{"formula": "4H-silicon carbide", "case": "C self-interstitial paired with C-site P, on the hexagonal site of C, net spin 0 μB at charge +1 and 1 μB at charge 0", "xc": "r²SCAN", "remark": "may be a broken-symmetry spin state; it has rearranged away from the named sites; such values missed their lab check", "Franck–Condon energy E_FC in final charge state +1, from the ground-state geometry of initial charge state 0 [eV]": 1.20, "Huang–Rhys factor S for relaxation in charge state +1 from the geometry of charge state 0": 29, "effective phonon energy ħΩ in charge state +1, along the +1/0 configuration coordinate [meV]": 40, "Franck–Condon energy E_FC in final charge state 0, from the ground-state geometry of initial charge state +1 [eV]": 0.51, "Huang–Rhys factor S for relaxation in charge state 0 from the geometry of charge state +1": 9.1, "effective phonon energy ħΩ in charge state 0, along the +1/0 configuration coordinate [meV]": 50}
{"formula": "rock salt magnesium oxide", "case": "Mg-site Pt, net spin 1 μB at charge +1 and 2 μB at charge 0", "xc": "HISS", "remark": "a lower electronic state was found; such values missed their lab check", "Franck–Condon energy E_FC in final charge state +1, from the ground-state geometry of initial charge state 0 [eV]": 1.75, "Huang–Rhys factor S for relaxation in charge state +1 from the geometry of charge state 0": 24, "effective phonon energy ħΩ in charge state +1, along the +1/0 configuration coordinate [meV]": 69, "Franck–Condon energy E_FC in final charge state 0, from the ground-state geometry of initial charge state +1 [eV]": 1.91, "Huang–Rhys factor S for relaxation in charge state 0 from the geometry of charge state +1": 28, "effective phonon energy ħΩ in charge state 0, along the +1/0 configuration coordinate [meV]": 65}
{"formula": "monoclinic zirconia", "case": "Zr-site Ni, net spin 2 μB at charge -2 and 1 μB at charge -3", "xc": "HISS", "remark": "from an extrapolated curve; such values missed their lab check", "Franck–Condon energy E_FC in final charge state -3, from the ground-state geometry of initial charge state -2 [eV]": 1.45}
{"formula": "α-alumina", "sg": "R3̄c", "case": "O-site C, net spin 2 μB at charge 0 and 1 μB at charge -1", "xc": "r²SCAN", "remark": "such values missed their lab check", "Franck–Condon energy E_FC in final charge state 0, from the ground-state geometry of initial charge state -1 [eV]": 1.35, "Huang–Rhys factor S for relaxation in charge state 0 from the geometry of charge state -1": 19, "effective phonon energy ħΩ in charge state 0, along the 0/-1 configuration coordinate [meV]": 61, "Franck–Condon energy E_FC in final charge state -1, from the ground-state geometry of initial charge state 0 [eV]": 1.42, "Huang–Rhys factor S for relaxation in charge state -1 from the geometry of charge state 0": 20, "effective phonon energy ħΩ in charge state -1, along the 0/-1 configuration coordinate [meV]": 64}
{"formula": "silicon-I", "case": "Si self-interstitial paired with Bi at a substitutional site, net spin 0 μB at charge +1 and 1 μB at charge 0, in a metastable form at charge +1", "xc": "HISS", "remark": "it has rearranged away from the named sites; such values missed their lab check", "Franck–Condon energy E_FC in final charge state +1, from the ground-state geometry of initial charge state 0 [eV]": 0.04, "Huang–Rhys factor S for relaxation in charge state +1 from the geometry of charge state 0": 3.3, "effective phonon energy ħΩ in charge state +1, along the +1/0 configuration coordinate [meV]": 12, "Franck–Condon energy E_FC in final charge state 0, from the ground-state geometry of initial charge state +1 [eV]": 0.04, "Huang–Rhys factor S for relaxation in charge state 0 from the geometry of charge state +1": 3.4, "effective phonon energy ħΩ in charge state 0, along the +1/0 configuration coordinate [meV]": 13}
{"formula": "α-germanium", "case": "Pd at a substitutional site, net spin 0 μB at charge 0 and 1 μB at charge -1", "xc": "HSE06", "remark": "the spin is unsure; such values missed their lab check", "Franck–Condon energy E_FC in final charge state 0, from the ground-state geometry of initial charge state -1 [eV]": 0.15, "Huang–Rhys factor S for relaxation in charge state 0 from the geometry of charge state -1": 18, "effective phonon energy ħΩ in charge state 0, along the 0/-1 configuration coordinate [meV]": 9, "Franck–Condon energy E_FC in final charge state -1, from the ground-state geometry of initial charge state 0 [eV]": 0.11, "Huang–Rhys factor S for relaxation in charge state -1 from the geometry of charge state 0": 15, "effective phonon energy ħΩ in charge state -1, along the 0/-1 configuration coordinate [meV]": 7}
{"formula": "beta-gallium oxide", "case": "Ga-site Na, on the Ga site with 6 O neighbours at a mean 2.00 Å, net spin 0 μB at charge 0 and 1 μB at charge -1", "xc": "HSE06", "remark": "a lower electronic state was found; from an extrapolated curve; such values missed their lab check", "Franck–Condon energy E_FC in final charge state -1, from the ground-state geometry of initial charge state 0 [eV]": 4.38}
{"formula": "zinc blende boron phosphide", "case": "B-site Ba", "xc": "r2SCAN with HSE06 band edges", "remark": "unreliable, as a larger cell changes the relaxation energy greatly; this method missed its lab check on levels", "relaxation energy for hole capture in charge state -1 [eV]": 0.16, "average phonon energy ⟨ħω⟩ for hole trapping at a defect of charge -1 [meV]": 52}